| Formula | Symmetry | System | Theory | Remark | Result |
|---|---|---|---|---|---|
| monoclinic Li3Nb2S11 | C2/c | - | DFT (LDA) | - | direction-averaged hole mass mh (harmonic mean) 1.347 m₀ |
| triclinic C30H36Br2N2O4 | P-1 | under an applied pressure of 1.5 GPa | vdW-DF2 | doubtful | direction-averaged hole mass mh (harmonic mean) 2.397 m₀ |
| tetragonal CO2 | P42/mnm | under an applied pressure of 0.5 GPa | PBEsol+D3 | doubtful | direction-averaged hole mass mh (harmonic mean) 3.116 m₀ |
| trigonal Cd5ZnS3Se3 | P3m1 | - | DFT-PBEsol | - | direction-averaged hole mass mh (harmonic mean) 0.225 m₀ |
| monoclinic Cd5HgS5Se | Cm | - | DFT (LDA) | - | direction-averaged hole mass mh (harmonic mean) 0.198 m₀ |
| tetragonal Ga2S2Te | I41md | -2% biaxial strain parallel to (110) | DFT-r2SCAN | doubtful | direction-averaged hole mass mh (harmonic mean) 0.573 m₀ |
| rhombohedral LaYO3 | R-3 | +1.5% biaxial strain parallel to (11-20) | DFT-r2SCAN | doubtful | direction-averaged hole mass mh (harmonic mean) 1.537 m₀ |
| CH3PbNO | Pnma | - | rVV10 | - | direction-averaged hole mass mh (harmonic mean) 2.675 m₀; isotropic shear modulus μ (Hill approximation) 5.78 GPa; modulus of elasticity (Hill average) 15.17 GPa; Poisson's ratio (Voigt–Reuss–Hill average) 0.312 |
| LiLuS2 | R-3m | -4.5% biaxial strain in the (0001) plane, other dimensions held | DFT (LDA) | - | direction-averaged hole mass mh (harmonic mean) 0.478 m₀; strain energy 46.23 meV atom⁻¹; avg. in-plane stress (+ = tension) -9.490 GPa |
| triclinic C2H8ClNOGe | P-1 | under an applied pressure of 1.5 GPa | r2SCAN+D3(BJ) | - | direction-averaged hole mass mh (harmonic mean) 2.687 m₀ |
| GaAlPAs | P3m1 | +3% biaxial strain in the (0001) plane | MS2 | - | direction-averaged hole mass mh (harmonic mean) 0.226 m₀; strain energy 21.60 meV atom⁻¹; avg. in-plane stress (+ = tension) 5.148 GPa |
| monoclinic B2S2O9 | C2 | +1.5% biaxial strain parallel to (001), zero out-of-plane strain | r2SCAN+rVV10 | - | direction-averaged hole mass mh (harmonic mean) 2.890 m₀ |